Compound & Space group & System & Theory & Remark & Result \\
\hline
protolysis of Al(CH$_3$CH(CH$_3$)O)(CH$_3$)$_2$ by CH$_3$OH in the gas phase, giving Al(CH$_3$CH(CH$_3$)O)(CH$_3$O)(CH$_3$) and CH$_4$ & - & - & CCSD(T)//ωB97X-D3(BJ) & - & enthalpy change from reactants to products at 298 K -139.1 kJ mol⁻¹ \\
Sn-substituted cubic BN (F-43m) ([Sn] = 5.3×10²¹ cm⁻³, 6.25% of B sites) & - & neutral dopants in a periodic supercell, undoped r2SCAN lattice parameters, without SOC & HSE06 on r2SCAN geometries & not checked against measurements & energy shift of the top of the valence band on doping, with the cores of the host atoms lined up -0.034 eV; valence-band-edge spectral weight after doping 84 %; proportion of the VBM wavefunction residing on Sn 4.9 %; E$_C$(doped) − E$_C$(undoped) with the host cores aligned -0.504 eV; Bloch character retained by the conduction band edge 93 %; Sn-projected weight of the conduction-band edge 21 % \\
CH$_3$CCHC(CH$_3$)O* + O* formation from acetylacetonate (acac*) on Co/Si-terminated CoSi$_2$(110) & - & acac: acetylacetonate & rev-vdW-DF2 & - & d$_{TS}$(C-O), breaking bond 1.78 angstrom; rigid-slab imaginary frequency at the first-order saddle point, given as a positive number 384 1/cm; net adsorbate charge at the transition state from Bader analysis -2.72 e; E$_{ZPE}$(TS) − E$_{ZPE}$(IS) -0.08 eV \\
amorphous In-Ga-Zn-O (In:Ga:Zn = 1:1:2) & - & O atom (bonded to 1 Ga and 2 Zn; 2.69 Å from the defect) at an O vacancy holding one H (charge -1; as H on metal; the missing O was bonded to 2 Ga and 1 Zn; nearest metals Ga at 1.5 Å, Ga at 1.7 Å, Zn at 2.1 Å, Zn at 3.2 Å and Zn at 3.4 Å) & r²SCAN & not checked against measurements; a learned potential made the glass; metals trap two of the electrons, and in HSE06 such forms are almost never as stable as charge +1; without the cell's charged background, about 0.2 eV higher per unit of positive charge; with the core hole its sign may differ & initial-state contribution to the O 1s binding energy shift from the average over O atoms in the defect-free film -0.73 eV; O 1s binding energy shift in the initial-state approximation, relative to the same atom without the defect -0.01 eV \\
clean m-HfO$_2$(001) & - & surface Hf atom (bonded to 4 O, and to C of the adsorbate; 0.8 Å below the adsorbate-free surface's top heavy atom) beside intact adsorbed C2H4, areal coverage of 0.95 per square nanometer & PBEsol ΔSCF on r2SCAN+rVV10 geometries & its lab check passed, but had no case like this; the surface is metastable, as it has a lower form; a bond of the surface opens; less sure for a transition metal in a compound & ΔBE(Hf 4f7/2) vs. the substrate peak -0.25 eV \\
fluorine-terminated bixbyite-type In$_2$O$_3$(111) with a F surface density of 3.4 nm⁻² & - & ligand transfer F* + Ga(NMe2)3 → NMe2* + GaF(NMe2)2, which hands NMe2 to a top In atom (originally bonded to 3 O and 3 F), surface unit cell of 1.78 nm² & rev-vdW-DF2//r2SCAN+rVV10 & r2SCAN+rVV10 missed its lab check on barriers; a higher saddle may lie on the way; the reagent may bind far more strongly at the surface's O & ΔE‡ relative to the adsorbed state 2.06 eV \\
N on O's site with added H near the interface of amorphous Al2O3 on amorphous InGaZn4O7 & - & 2.2 Å into the amorphous InGaZn4O7 from interface 1 & HISS & one site in one model; the passivant doesn't stay bonded at the defect; includes a wider rearrangement of the stack; its depth differs with its charge; the same calculation in HSE06 missed its lab check & (+5/+1) charge transition level above the VBM of amorphous InGaZn$_4$O$_7$ 1.75 eV; (+5/0) charge transition level above the VBM of amorphous InGaZn$_4$O$_7$ 1.76 eV \\
Nb2N & P-31m & dissolved Mn, rich limits set by the pure elements or spontaneous vacancies, ignoring other compounds & r²SCAN & not checked against measurements & equilibrium activation energy for diffusion by the interstitial mechanism, relative to its most stable site (Nb-rich limit) 4.40 eV; equilibrium activation energy for diffusion by the interstitial mechanism, relative to its most stable site (N-rich limit) 5.98 eV \\